Computed values

Compound	Space group	System	Theory	Result
FePt3Ga(100) slab	C2/c, no. 15	film thickness 4.4 Å	HSE06	net magnetic moment μ 0.83 μB per atom
TaVO5	P4/nmm	neutral V vacancy, 28-atom cell	PBEsol	net spin magnetization integrated over the cell 5 Bohr magnetons
chalcopyrite zinc tin arsenide	I-42d, no. 122	molybdenum-on-tin substitution, 1 out of 8	LDA	calculated HOMO-LUMO gap 0.000 eV
VCr2Mn3(101) slab	P4/mmm, no. 123	film thickness 8.0 Å	PBEsol	work function φ 4.22 eV